Simulation summary

Crystal	Space group	Theory	Result
Al5GaFe6	Cmmm	r2SCAN	calculated band gap 0.00 eV
KRbS	F-43m	AFQMC on cohesion (against r²SCAN+rVV10)	AFQMC correction to the cohesive energy -0.06 eV atom⁻¹